First-principles data

Ba-doped tetragonal (P42/nmc) ZrO2 with Ba on 3.12% of cation sites and compensating vacancies on 1.56% of O sites, on a (001) polar-phase template at -2% epitaxial strain, in its own energetically favored orientation, one Zr31BaO63 quasirandom configuration by PBEsol (remark: the same calculation in r2SCAN+rVV10 missed its lab check) → ΔE vs. polar Pca21 film 22.8 meV per formula unit
isolated neutral Cr–Y atom pair, lowest electronic state found, head-on collision, vs. center-of-mass energy by scalar-relativistic LDA (remark: not checked against measurements) → closest-approach distance at 1000 eV 0.577 Å, closest-approach distance at 3000 eV 0.3981 Å
OH-terminated amorphous Ta2O5 (4.7 OH nm⁻²), MoO2Cl2 adsorbed on a full inhibitor layer of ethanol (bound by EtOH + OH* → C2H5O* + H2O; 4.7 per nm²), A = 1.27 nm² per cell by r2SCAN+rVV10 (remark: one patch of a glass that a learned potential made; the slab has a lower form) → nearest-neighbor distance from the molecule's Cl to surface Ta 2.64 Å, smallest separation between an Mo atom of the molecule and an O atom of an inhibitor 2.07 Å, height of the precursor Mo atom above the topmost heavy atom of the undisturbed layer -0.6 Å, adsorbate net charge from Bader analysis -0.13 e
Ta(NH)Cl(ads) → TaNCl(ads) + H(ads) on ε-TaN(10-11) (N termination) by optB88-vdW//rev-vdW-DF2 (remark: the same calculation in rev-vdW-DF2 missed its lab check) → forward activation barrier from the adsorbed reactant 0.86 eV
H interstitial in 3:1:1 (In:Ga:Zn) amorphous In-Ga-Zn oxide, model 2 (168 atoms/cell), Fermi level at E_C, reservoir ½H2 by HISS (remark: a learned potential made the glass; the activation energy is too high, to judge by measurements; the highest saddle's energy is only estimated) → combined formation (lowest) and long-range migration energy, E_f + E_b, in the +1 charge state 0.52 eV
Ag in place of one Cu atom 2.1 Å below the Cu(111) surface by BEEF-vdW on rescaled rev-vdW-DF2 geometries (remark: the same calculation in rev-vdW-DF2 missed its lab check on pure metals) → formation energy of substitutional Ag on the Cu site (referenced to the elemental solids) 0.48 eV, segregation energy ΔE_seg referenced to a like site 4.1 Å beneath the surface (negative values favour this site) 0.00 eV
tetragonal HfO2, Mg replacing Hf by DD-RSH-CAM → transition level ε(2+/0) measured from the VBM 1.68 eV, transition level ε(2+/0) measured down from the CBM 5.64 eV, transition level ε(0/2-) measured from the VBM 2.27 eV, transition level ε(0/2-) measured down from the CBM 5.05 eV
amorphous InGaZnO4 (cooled at 270 K/ps), In atom (bonded to 6 O at 2.05 to 2.28 Å), defect-free, quenched sample 8 by HSE06 on r2SCAN geometries (remark: such values missed their lab check, which had only other elements; a learned potential made the glass) → QCC C_Q for In-115 -219 MHz
dissociation of adsorbed SiH2Cl2 into adsorbed SiHCl2 and H on Mo(110) by rev-vdW-DF2 (remark: not checked against measurements) → Δ_rE for separately adsorbed species -0.28 eV
OH-terminated amorphous Al2O3 (7.2 OH nm⁻²), tricarbonyl(cycloheptatriene)molybdenum adsorbed on a full inhibitor layer of ethanol (bound by EtOH + OH* → C2H5O* + H2O; 5.4 per nm²), less one molecule per cell,, A = 1.11 nm² per cell by ωB97M-V//r2SCAN+rVV10 (remark: not checked against measurements; one patch of a glass that a learned potential made; the slab has a lower form) → molecular adsorption energy (negative if bound) -1.02 eV
gaseous GaBr3(NCMe), name: (acetonitrile)tribromogallium by binary-encounter-Bethe (BEB) theory on Hartree-Fock orbitals with an ωB97M-V threshold (remark: not checked against measurements) → Maxwellian electron-impact ionization rate coefficient at T_e = 2 eV 6.4e-16 m³/s, Maxwellian electron-impact ionization rate coefficient at T_e = 3 eV 5.2e-15 m³/s, Maxwellian electron-impact ionization rate coefficient at T_e = 5 eV 3.2e-14 m³/s, Maxwellian electron-impact ionization rate coefficient at T_e = 10 eV 1.6e-13 m³/s
Gd-doped monoclinic ZrO2 (P21/c) with Gd on 18.8% of cation sites and charge-compensating vacancies on 4.69% of O sites, relaxed lattice parameters and positions (zero stress), one Zr26Gd6O61 SQS, no configurational averaging by PBEsol → mean static dielectric constant at fixed strain 19.9, lowest principal static dielectric constant at constant strain 17.6, middle eigenvalue of the static dielectric tensor at fixed strain 20.5, largest principal low-frequency dielectric constant, clamped (fixed strain) 21.8
gas-phase reaction Ga(OEt)3 + H2O → Ga(OH)(OEt)2 + EtOH by ωB97M-V//PBE0-D3(BJ) (remark: not checked against measurements) → reaction enthalpy at 298 K 0.8 kJ/mol, Gibbs free energy change of the reaction at 298 K and 1 bar -9 kJ/mol, Gibbs free energy change of the reaction at 500 K and 1 bar -18 kJ/mol, Gibbs free energy change of the reaction at 700 K and 1 bar -28 kJ/mol
electron-impact dissociative attachment of SnF4(C2H4) gas forming SnF3(C2H4) and F⁻ by ωB97M-V//ωB97X-D3(BJ) (remark: not checked against measurements) → thermochemical onset at 0 K 1.27 eV
W [No. 223], slip on (011) with slip vector [100], glide plane in the 0.89 Å interlayer gap by LDA on r2SCAN geometries (remark: not checked against measurements) → unstable stacking fault energy γ_usf with relaxation only normal to the slip plane 2858 mJ/m²
Ti–N bond scission by H2SO4(aq) in the Ti(OH)3-NHTi(OH)3 cluster model of an oxidized Ti nitride surface, with 3 extra waters treated explicitly, 1 mol L⁻¹ preassembled etchant, metal first coordinates the incoming group by ωB97M-V/SMD//B3LYP-D4 (remark: this method missed its lab check; rough, as its top isn't a saddle; the metal has fewer neighbors than in many solids, so may react far more easily than its film; the metal may hold too few waters; ωB97M-V's barriers on metals are below measured ones; forms with a further bridge, which can be much lower, were left out) → ΔG‡ at 25 °C (maximum rise in G from the reactants or any prior minimum) 40.8 kJ/mol, log10 of the Eyring rate constant per bond (s⁻¹) at 25 °C and 1 M preassociated etchant 5.6